Calculated properties

Formula; Space group; Method; Mean atomic volume [A^3/atom]
AsLaMg2S5; #2; r2SCAN+rVV10; 20.7
HfSbSe6Si; #2; HSE06+D3; 25.2
CoSi; P21/c; r2SCAN; 10.6
AgAlCrTaVW; #99; r2SCAN; 15.9